{"formula": "near-interface oxygen vacancy in a-Y₂O₃/a-SiO₂", "case": "0.2 Å into the amorphous SiO2 from interface 1, at a site bonded to 2 Si + 1 Y", "xc": "DFT-HSE06", "remark": "one site in one model; not converged with the cell's size; this method missed its lab check; includes rebonding", "configuration-coordinate difference ΔQ between the +2 and 0 charge states [amu^½ Å]": 12.2}